First-principles data

HfMnNiZn$_{2}$Ge$_{4}$ (P3m1) | DFT (r2SCAN) | average volume per atom: 18.1 Å³ per atom
CaMo$_{3}$P (I4/mmm) | DFT (r2SCAN) | average volume per atom: 17.8 Å³ per atom
WGa (C2/m) | DFT (r2SCAN) | average volume per atom: 18.2 Å³ per atom
SrNiAg (P2$_{1}$/m) | DFT (r2SCAN) | average volume per atom: 24.6 Å³ per atom
MgCdZnO$_{3}$ (Cc) | DFT (r2SCAN) | average volume per atom: 13.1 Å³ per atom
Li$_{2}$B$_{3}$ON$_{3}$ (Pmm2) | DFT (r2SCAN) | average volume per atom: 6.3 Å³ per atom
MgFeGeVO$_{6}$ (P1) | r2SCAN+U | average volume per atom: 10.1 Å³ per atom
half-Heusler LiCdP (F$\bar{4}$3m) | DFT (r2SCAN) | average volume per atom: 18.8 Å³ per atom
In2GeO2 (P2/m) | DFT (r2SCAN) | average volume per atom: 19.3 Å³ per atom
SrRu$_{2}$O$_{6}$ (P$\bar{3}$1m) | DFT (r2SCAN) | average volume per atom: 13.8 Å³ per atom
BaNi$_{2}$Cu$_{2}$Au$_{2}$ZnSn$_{2}$ (I4/mmm) | DFT (r2SCAN) | average volume per atom: 19.1 Å³ per atom
ZrMo$_{3}$N (P4/mmm) | DFT (r2SCAN) | average volume per atom: 14.6 Å³ per atom
Mn3Os3Ga2 (P-4m2) | DFT (r2SCAN) | average volume per atom: 13.6 Å³ per atom
TiV$_{5}$Ga$_{2}$ (R3m) | DFT (r2SCAN) | average volume per atom: 14.4 Å³ per atom
ordered Ge$_{0.4}$Si$_{0.6}$Se (Immm) | r2SCAN+rVV10 | average volume per atom: 24.1 Å³ per atom
Cs$_{2}$Au$_{2}$CdBi$_{2}$ (C2/m) | DFT (r2SCAN) | average volume per atom: 45.2 Å³ per atom